First-principles data

PET-MAD-S 1.6 (machine-learned potential) run on Sn3Cd2SeTe4 (space group R3m) finished: lowest zone-centre optic mode frequency (negative when imaginary) = 24.68 1/cm
GFN1-xTB (tight binding) run on Cu4CdHgBr8 (space group Amm2) finished: lowest zone-centre optic mode frequency (negative when imaginary) = 30.00 1/cm
SevenNet-0 (machine-learned potential) run on CaCe3Se4 (space group Cmmm) finished: lowest zone-centre optic mode frequency (negative when imaginary) = 53.08 1/cm
PET-MAD-S 1.6 (machine-learned potential) run on RbF5 (space group I41/amd) (remark: doubtful: it relaxed to a cell whose proportions differ from the given one's by over 8%) finished: lowest zone-centre optic mode frequency (negative when imaginary) = -310.9 1/cm
PET-MAD-S 1.6 (machine-learned potential) run on K2CaHfSe4 (space group P2/m) finished: lowest zone-centre optic mode frequency (negative when imaginary) = 55.44 1/cm
GGA-PBEsol run on Cr2FeNi3 (space group P4/mmm) finished: lowest zone-centre optic mode frequency (negative when imaginary) = 119.1 1/cm
PET-OMAD-S (machine-learned potential) run on ordered RuIn0.2Al0.8 (space group P4/mmm) finished: lowest zone-centre optic mode frequency (negative when imaginary) = 74.30 1/cm
SevenNet-0 (machine-learned potential) run on Pd2AgCu2In (space group P3m1) finished: lowest zone-centre optic mode frequency (negative when imaginary) = 54.64 1/cm
rVV10 run on S (sulphur) (space group I4/mmm), at 2 GPa finished: lowest zone-centre optic mode frequency (negative when imaginary) = 188.7 1/cm
GGA-PBEsol run on CeRu2BP (space group Cmcm) finished: lowest zone-centre optic mode frequency (negative when imaginary) = 103.0 1/cm
PET-OMat-S (machine-learned potential) run on Sc2InSe4Cl (space group C2/m) finished: lowest zone-centre optic mode frequency (negative when imaginary) = -91.02 1/cm
SevenNet-0 (machine-learned potential) run on YAl2Ga6 (space group P6/mmm) finished: lowest zone-centre optic mode frequency (negative when imaginary) = -32.17 1/cm
SevenNet-l3i5 (machine-learned potential) run on BaSrTiS4 (space group I4mm) finished: lowest zone-centre optic mode frequency (negative when imaginary) = 48.06 1/cm
GGA-PBEsol run on Ga2Al2SbAs3 (space group P3m1) finished: lowest zone-centre optic mode frequency (negative when imaginary) = 42.49 1/cm
HSE run on YLuBi2 (space group P4/mmm) finished: lowest zone-centre optic mode frequency (negative when imaginary) = 44.09 1/cm
SevenNet-l3i5+D3(BJ) (machine-learned potential) run on Sr2AgO2Cl (space group R-3m) finished: lowest zone-centre optic mode frequency (negative when imaginary) = 52.67 1/cm
GGA-PBEsol run on Ta3Ti4 (space group I4/mmm) finished: lowest zone-centre optic mode frequency (negative when imaginary) = 54.08 1/cm
SevenNet-l3i5 (machine-learned potential) run on PdAu2Al4 (space group R-3m) finished: lowest zone-centre optic mode frequency (negative when imaginary) = 53.55 1/cm
PET-OMat-S (machine-learned potential) run on ZrHfCu (space group I4mm) finished: lowest zone-centre optic mode frequency (negative when imaginary) = 126.0 1/cm
MACE-MPA-0+D3(BJ) (machine-learned potential) run on Cu2MgGeTe4 (space group I-4) finished: lowest zone-centre optic mode frequency (negative when imaginary) = 45.57 1/cm
SevenNet-0 (machine-learned potential) run on Ba3SnO4 (space group Pmm2) (remark: doubtful: it relaxed to a cell whose proportions differ from the given one's by over 8%) finished: lowest zone-centre optic mode frequency (negative when imaginary) = 38.98 1/cm
PET-OMAD-S+D3(BJ) (machine-learned potential) run on C20H10N2 (space group P-1), at 1.5 GPa finished: lowest zone-centre optic mode frequency (negative when imaginary) = 52.52 1/cm
PET-MAD-S 1.6 (machine-learned potential) run on Ta4Ru5Ag (space group C2/m) finished: lowest zone-centre optic mode frequency (negative when imaginary) = 74.77 1/cm
PET-OMat-S (machine-learned potential) run on Co4VGe (space group Pmc21) finished: lowest zone-centre optic mode frequency (negative when imaginary) = 70.93 1/cm